Computed values

When the reaction MoO2Cl2 → MoO2Cl* + Cl* at a full inhibitor layer of butylphosphonic acid (bound by BuPO3H2 → PC4H10O3* + ½ H2; 5.9 per nm²), less one molecule per cell, on bare Mo(110) surface (1.54 nm² cell) is calculated with optB88-vdW//r2SCAN+rVV10 (remark: not checked against measurements; other bonds change too; the reference layer relaxed to a lower form), the reaction energy (from the separated reactants to the adsorbed products) is -0.81 eV.
We ran optB88-vdW//r2SCAN+rVV10 on the reaction Si-H* + MoOCl4 → Si-Cl* + MoHOCl3 on α-cristobalite SiO2(101) with 4.9 Si-H per nm² (1.63 nm² cell) (remark: not checked against measurements) and found that its reaction energy (from the separated reactants to the adsorbed products) is -0.65 eV, its reaction energy (from the separated reactants to the separated products) is -0.24 eV and its desorption energy of the gaseous product is 0.41 eV.
We ran optB88-vdW//rev-vdW-DF2 on the ring opening of adsorbed cyclo[SiSiSi] to adsorbed SiSiSi on Ru(10-15) (remark: not checked against measurements; an adsorbate's atoms are at most weakly bonded to each other) and found that its reaction energy (each species adsorbed separately) is -0.87 eV.
We ran r2SCAN+rVV10//rev-vdW-DF2 on the fragmentation of adsorbed SiCl2CH3 into CH3 and SiCl2 adspecies on Si-terminated TiSi2(111), Strukturbericht C54 (remark: not checked against measurements) and found that its reaction energy (each species adsorbed separately) is 0.30 eV.